Simulation summary

Task: estimate the HSE06 hybrid DFT result for In2TiF6 (P-3m1, No. 164).
Answer: theoretical minimum direct band gap 3.55 eV and theoretical band gap with SOC 3.54 eV

Task: estimate the r2SCAN meta-GGA result for Y5CuZn4 (P4/mmm, No. 123).
Answer: mean Bader basin volume V_Bader of Y 17.4 Å^3, mean Bader basin volume V_Bader of Cu 26.2 Å^3 and mean Bader basin volume V_Bader of Zn 27.4 Å^3

Task: estimate the r2SCAN meta-GGA result for RbMgH3 (R-3m, No. 166).
Answer: energy separation ΔE to the next valence band 0.43 eV

Task: estimate the r2SCAN meta-GGA result for Sr2PdZn6 (P-3m1, No. 164).
Answer: shear modulus G 20.0 GPa, tensile modulus 53.4 GPa, ν 0.33, density 6.27 g/cc, bulk modulus 52.3 GPa and universal anisotropy factor A_U 2.6